Compound; Symmetry; Case; Method; Remark; Result
SiC; F-43m; in compression along [111], other stresses relaxed; r²SCAN; -; stiffness of the softest long-wavelength acoustic mode at 22% compressive strain 3.6 GPa
indium phosphide InP; P6₃mc, #186; WZ, [21̄1̄0] tension, other σ_ij = 0; r²SCAN; -; smallest Christoffel matrix eigenvalue ρv² over all directions at 22.5% tensile strain 6.8 GPa
CaO; Fm-3m; in tension along [111], other stresses relaxed; r²SCAN; past the first instability in r2SCAN; "smallest Christoffel matrix eigenvalue ρv² over all directions at 20% tensile strain -4.8 GPa; smallest Christoffel matrix eigenvalue ρv² over all directions at 22.5% tensile strain -14.1 GPa; smallest Christoffel matrix eigenvalue ρv² over all directions at 35% tensile strain -47.2 GPa"
TaAl₃ intermetallic; I4/mmm, #139; tI8 D0₂₂, stretched along [100] under uniaxial stress; r²SCAN; past the first instability in r2SCAN; smallest Christoffel matrix eigenvalue ρv² over all directions at 13.8% tensile strain 18.9 GPa
tungsten carbide WC; P6̄m2, #187; WC-type phase, compressed in the [21̄1̄0] direction under uniaxial stress conditions; r²SCAN; -; stiffness of the softest long-wavelength acoustic mode at 20% compressive strain 52.8 GPa
Si; P6₃/mmc, #194; hexagonal-diamond structure, in tension along [0001], other stresses relaxed; r²SCAN; -; smallest Christoffel matrix eigenvalue ρv² over all directions at 15% tensile strain 32.1 GPa
RhAl intermetallic; Pm3̄m, #221; under [100] uniaxial tensile stress; r²SCAN; past the first instability in r2SCAN; "smallest Christoffel matrix eigenvalue ρv² over all directions at 27.5% tensile strain 34.0 GPa; smallest Christoffel matrix eigenvalue ρv² over all directions at 30% tensile strain 26.4 GPa; smallest Christoffel matrix eigenvalue ρv² over all directions at 47.5% tensile strain -21.7 GPa"
gallium nitride GaN; F4̄3m, #216; under [100] uniaxial tensile stress; r²SCAN; -; "smallest Christoffel matrix eigenvalue ρv² over all directions at 25% tensile strain 7.1 GPa; smallest Christoffel matrix eigenvalue ρv² over all directions at 32.5% tensile strain 1.2 GPa"
iridium oxide IrO₂; P4₂/mnm, #136; rutile-type structure, shear on (110) along [001], other stresses relaxed; r²SCAN; past the first instability in r2SCAN; stiffness of the softest long-wavelength acoustic mode at a shear strain of 31.5% -37.1 GPa
CoAl; Pm-3m; in biaxial tension in (100), equal strains in the plane, free along its normal; r²SCAN; run without spin, though a magnetic state lies lower at the highest stress; lowest Christoffel eigenvalue ρv² over all propagation directions (4% biaxial strain) 27.3 GPa
zirconium nitride ZrN; Fm3̄m, #225; under [221] uniaxial tensile stress; r²SCAN; -; smallest Christoffel matrix eigenvalue ρv² over all directions at 22.5% tensile strain 0.4 GPa
NiSi2; Fm-3m; fluorite-type structure, in tension along [100], other stresses relaxed; r²SCAN; past the first instability in r2SCAN; "smallest Christoffel matrix eigenvalue ρv² over all directions at 40% tensile strain -9.2 GPa; smallest Christoffel matrix eigenvalue ρv² over all directions at 42.5% tensile strain -18.0 GPa; smallest Christoffel matrix eigenvalue ρv² over all directions at 47.5% tensile strain -42.2 GPa; smallest Christoffel matrix eigenvalue ρv² over all directions at 52.5% tensile strain -39.2 GPa"
aluminum arsenide AlAs; F4̄3m, #216; uniaxial tension along [100] superimposed on a constant hydrostatic pressure of 8 GPa, other stress components relaxed, stress and strain relative to the hydrostatic state; r²SCAN; past the first instability in r2SCAN; "smallest Christoffel matrix eigenvalue ρv² over all directions at 22.5% tensile strain -1.6 GPa; smallest Christoffel matrix eigenvalue ρv² over all directions at 25% tensile strain -3.6 GPa; smallest Christoffel matrix eigenvalue ρv² over all directions at 27.5% tensile strain -5.2 GPa"
beryllium telluride BeTe; F4̄3m, #216; under [111] uniaxial tensile stress; r²SCAN; -; smallest Christoffel matrix eigenvalue ρv² over all directions at 12.5% tensile strain 9.2 GPa
RuSi; Pm-3m; in uniaxial strain normal to (110), lateral lattice held; r²SCAN; -; smallest Christoffel matrix eigenvalue ρv² over all directions at 6% tensile strain 50.5 GPa
titanium silicide TiSi₂; Fddd, #70; C54-type, b < a < c setting, uniaxial deformation normal to the (010) plane, zero transverse strain; r²SCAN; past the first instability in r2SCAN; smallest Christoffel matrix eigenvalue ρv² over all directions at 18% tensile strain 15.5 GPa
lithium fluoride LiF; Fm3̄m, #225; fully relaxed (110)[11̄0] shear deformation; r²SCAN; -; "stiffness of the softest long-wavelength acoustic mode at a shear strain of 7% 37.9 GPa; stiffness of the softest long-wavelength acoustic mode at a shear strain of 10.5% 29.5 GPa"
FeAl intermetallic; Pm3̄m, #221; fully relaxed (110)[001] shear deformation; r²SCAN; "a lower, probably false magnetic state was set aside; run without spin, though a magnetic state lies lower at the highest stress"; stiffness of the softest long-wavelength acoustic mode at a shear strain of 14% 54.9 GPa
NbAl₃ intermetallic; I4/mmm, #139; tI8 D0₂₂, stretched along [001] under uniaxial stress; r²SCAN; -; "smallest Christoffel matrix eigenvalue ρv² over all directions at 12.5% tensile strain 46.2 GPa; smallest Christoffel matrix eigenvalue ρv² over all directions at 15% tensile strain 38.2 GPa"